Q: What does r2SCAN meta-GGA give for Ca2TiPt3Ge4 in P-4m2?
A: The nearest neighbours (Pt–Ge) is 2.51 Å, the nearest neighbours (Ti–Ge) is 2.59 Å and the nearest neighbours (Ca–Ge) is 3.18 Å.

Task: estimate the r²SCAN+rVV10 result for C15H10BrClO3S in P-1.
Answer: calculated band gap 3.3 eV

Task: estimate the r²SCAN+rVV10 shifted to the HSE06 gap result for PbCd3Cl8 in R-3m.
Answer: refractive index at 589 nm (across c) 1.96 and refractive index at 589 nm (along c) 1.89

Task: estimate the r²SCAN+rVV10 result for IBrCl2 in P-1.
Answer: nearest neighbours (I–Cl) 2.40 Å and nearest neighbours (I–Br) 2.52 Å